{"compound": "monoclinic NaHgGe", "space_group": "P2_1/c", "method": "DFT-LDA", "shear modulus μ [GPa]": 17, "tensile modulus [GPa]": 43}
{"compound": "tetragonal Nb3P", "space_group": "P4_2/n", "method": "r²SCAN", "shear modulus μ [GPa]": 77, "tensile modulus [GPa]": 206}
{"compound": "Mg6VO8", "space_group": "Fm-3m", "method": "r²SCAN", "shear modulus μ [GPa]": 107, "tensile modulus [GPa]": 260}
{"compound": "hexagonal LaPd2Pt3", "space_group": "P6/mmm", "method": "r²SCAN", "shear modulus μ [GPa]": 67, "tensile modulus [GPa]": 179}
{"compound": "Hg5Se", "space_group": "C2/m", "method": "r2SCAN+rVV10", "shear modulus μ [GPa]": 7, "tensile modulus [GPa]": 20}
{"compound": "trigonal FeCo4Ga", "space_group": "P3m1", "method": "r²SCAN", "shear modulus μ [GPa]": 96, "tensile modulus [GPa]": 246}
{"compound": "half-Heusler yttrium palladium bismuthide", "method": "r2SCAN+rVV10", "shear modulus μ [GPa]": 44, "tensile modulus [GPa]": 113}
{"compound": "monoclinic V2Pd5Pt5", "space_group": "C2/m", "method": "r2SCAN+rVV10", "shear modulus μ [GPa]": 89, "tensile modulus [GPa]": 237}
{"compound": "cubic Hf7WO16", "space_group": "Fm-3m", "method": "r²SCAN", "shear modulus μ [GPa]": 128, "tensile modulus [GPa]": 332}
{"compound": "tetragonal ThAl12", "space_group": "I4/mmm", "method": "r²SCAN", "shear modulus μ [GPa]": 40, "tensile modulus [GPa]": 105}
{"compound": "tetragonal Cu8Ga", "space_group": "I4/mmm", "method": "r²SCAN", "shear modulus μ [GPa]": 53, "tensile modulus [GPa]": 143}
{"compound": "tetragonal DyCu4Al8", "space_group": "I4/mmm", "method": "r²SCAN", "shear modulus μ [GPa]": 74, "tensile modulus [GPa]": 184}
{"compound": "orthorhombic Ba5As2O2", "space_group": "Ima2", "method": "r2SCAN+rVV10", "shear modulus μ [GPa]": 17, "tensile modulus [GPa]": 46}
{"compound": "trigonal NaNi2Se2", "space_group": "P-3m1", "method": "r²SCAN", "shear modulus μ [GPa]": 23, "tensile modulus [GPa]": 56}
{"compound": "rhombohedral Sc4AgZn3", "space_group": "R-3m", "method": "r²SCAN", "shear modulus μ [GPa]": 45, "tensile modulus [GPa]": 114}
{"compound": "Co2Si", "space_group": "Pnma", "expt.": "Young's modulus = 150 GPa", "method": "GGA-PBEsol", "shear modulus μ [GPa]": 121, "tensile modulus [GPa]": 314}
{"compound": "triclinic lead oxalate", "space_group": "P-1", "method": "r2SCAN+rVV10", "shear modulus μ [GPa]": 15, "tensile modulus [GPa]": 39}
{"compound": "monoclinic Ru2SeS3", "space_group": "P2_1", "method": "r²SCAN", "shear modulus μ [GPa]": 122, "tensile modulus [GPa]": 296}
{"compound": "rhombohedral NbV15Si8O56", "space_group": "R3", "method": "r²SCAN", "shear modulus μ [GPa]": 50, "tensile modulus [GPa]": 120}
{"compound": "trigonal PbPt2O6", "space_group": "P-31m", "method": "r²SCAN", "shear modulus μ [GPa]": 62, "tensile modulus [GPa]": 158}
{"compound": "cubic Ca2Fe2O7", "space_group": "Fd-3m", "method": "r2SCAN+U", "shear modulus μ [GPa]": 84, "tensile modulus [GPa]": 211}
{"compound": "CeVN2", "space_group": "Pmmn", "method": "r²SCAN", "shear modulus μ [GPa]": 118, "tensile modulus [GPa]": 296}
{"compound": "TaNi6Ga", "space_group": "P4/mmm", "method": "r²SCAN", "shear modulus μ [GPa]": 108, "tensile modulus [GPa]": 278}
{"compound": "cubic Mn2FeCo", "space_group": "F-43m", "method": "r²SCAN", "shear modulus μ [GPa]": 54, "tensile modulus [GPa]": 142}
{"compound": "InGa3N4", "space_group": "Pmn21", "method": "r2SCAN+rVV10", "shear modulus μ [GPa]": 94, "tensile modulus [GPa]": 241}
{"compound": "orthorhombic Hf5B6", "space_group": "Cmmm", "method": "r²SCAN", "shear modulus μ [GPa]": 193, "tensile modulus [GPa]": 445}
{"compound": "orthorhombic Y2Rh3Sn5", "space_group": "Cmc2_1", "method": "r2SCAN+rVV10", "shear modulus μ [GPa]": 46, "tensile modulus [GPa]": 123}
{"compound": "Cu16Cd8Sn7RuTe16S16", "space_group": "Fmm2", "method": "r2SCAN+rVV10", "shear modulus μ [GPa]": 21, "tensile modulus [GPa]": 58}
{"compound": "cubic double perovskite strontium aluminum tantalate", "method": "r²SCAN", "shear modulus μ [GPa]": 118, "tensile modulus [GPa]": 292}
{"compound": "orthorhombic CeMgSn", "space_group": "Pnma", "method": "GGA-PBEsol", "shear modulus μ [GPa]": 27, "tensile modulus [GPa]": 70}
{"compound": "cubic RhAuBe2", "space_group": "Fm-3m", "method": "r²SCAN", "shear modulus μ [GPa]": 57, "tensile modulus [GPa]": 155}
{"compound": "monoclinic MnIr5", "space_group": "P2/m", "method": "r²SCAN", "shear modulus μ [GPa]": 194, "tensile modulus [GPa]": 483}